Simulation summary

Formula	Symmetry	Case	Method	Remark	Result
triclinic Re₂SSe₂Te	P1̄	point defect Cr_Re (next to 3 Re, 1 S, 3 Se and 2 Te), sublattice concentration 1/12	rVV10	-	net spin magnetisation per cell 1 Bohr magnetons; maximum site-projected spin moment 1.115 Bohr magnetons
tetragonal Mg₃ZnIn₂	P4/mmm	-	DFT (r2SCAN)	-	DOS near EF (about ±0.4 eV) 0.366 states/eV per atom
rhombohedral Ta₃C₂ (112̄0) surface	R3̄m	10.9 Å slab	SCAN+rVV10	-	computed Eg 0.00 eV
tetragonal Fe₃Co₂ (001) surface	I4/mmm	14.1 Å slab	BEEF-vdW	-	computed Eg 0.00 eV
monoclinic SnZnO₂	Pm	-	DFT (r2SCAN)	-	minimum nearest-neighbour distance 1.906 Å
hexagonal CaAu₃Zn₃ (0001) surface	P6₃/m	4.2 Å slab	hybrid DFT (HSE06)	doubtful	E_vac − E_CBM 3.38 eV
rhombohedral La₂AsSe	R3̄m	point defect V_As⁰, 28 atoms/cell	DFT (r2SCAN)	-	mean outward relaxation of the nearest neighbours around the defect 0.059 Å; displacement d_max of the most displaced host atom 0.059 Å
hexagonal Na₃Ba₃As₂Bi	P6̄2m	-	PET-OMat-S (machine-learned potential)	-	elastic stiffness coefficient c44 22.10 GPa; ν (Hill average) 0.215; longitudinal sound velocity vl (polycrystalline) 3.373 km s⁻¹; transverse elastic wave velocity in the polycrystal 2.034 km s⁻¹; Debye temperature from elastic constants 208.7 K